Simulation summary

Calculations on monoclinic V₂RhScO₈ (C2/m, No. 12) with r2SCAN+U yield a magnetization M of 0.00 μ_B/atom.
With DFT-r2SCAN, we obtain for triclinic Sn₈In₃₂CdS₃₁ (P1, No. 1) a magnetization M of 0.00 μ_B/atom.
With r2SCAN+rVV10, we obtain for monoclinic VHg₂TlNa₂K₂Se₆S₂ (P2, No. 3) a magnetization M of 0.00 μ_B/atom.
Calculations on triclinic SnTi₃Pb₂SrBa₅O₁₈ (P1, No. 1) with DFT-r2SCAN yield a magnetization M of 0.00 μ_B/atom.
With DFT-r2SCAN, we obtain for rhombohedral Al₁₂Ti (R3̄, No. 148) a magnetization M of 0.00 μ_B/atom.
Calculations on orthorhombic Cu₃Pt₂Li (Pmmm, No. 47) with DFT-r2SCAN yield a magnetization M of 0.00 μ_B/atom.
Calculations on trigonal Mg₂B (P3̄m1, No. 164) with DFT-r2SCAN yield a magnetization M of 0.00 μ_B/atom.
With r2SCAN+rVV10, we obtain for tetragonal ordered Mg₀.₇₅Zn₀.₂₅In₂S₄ (P4̄m2, No. 115) a magnetization M of 0.00 μ_B/atom.